Task: estimate the B3LYP-D4/C-PCM with 12 explicit outer waters result for the water-solvated [WF(OH)3(H2O)2] complex (octahedral, S = 1).
Answer: mean distance from tungsten to the coordinated fluorine atoms 2.011 angstrom, average W–OH bond length 1.985 angstrom, average W–O distance to the coordinated water molecules 2.218 angstrom, H-bond count with outer waters (solute as donor) 7 and total number of HBs accepted from the outer solvating waters 5